Computed values

corundum-type gallium oxide, N_O defect, charge +5, N relaxed off the site, like an interstitial beside a vacancy by DFT-r2SCAN => on-site IFC of N (softest axis) 5.7 eV/Å², intermediate principal value of the onsite force-constant tensor Φii of the nitrogen atom 50.3 eV/Å², largest eigenvalue of the on-site force-constant matrix of N 51.3 eV/Å²